Simulation summary

We ran HSE06 on tetragonal TaIr$_{2}$Ga (I4/mmm, No. 139) and found that its N(E) within ~0.2 eV of E$_{F}$ is 0.084 states/eV per atom.